DFT results

InGaZnO4 in the amorphous state, O atom (bonded to 1 In, 1 Ga and 2 Zn; 3.46 Å from the defect) at an O vacancy (charge 0; the missing O was bonded to 1 Ga and 3 Zn; nearest metals Zn at 1.7 Å, Zn at 1.8 Å, Ga at 1.8 Å, Zn at 2.6 Å and In at 3.4 Å) by r²SCAN (remark: such values missed their lab check; a learned potential made the glass) -> quadrupole coupling C_Q of ¹⁷O 1.90 MHz, field-gradient asymmetry η 0.80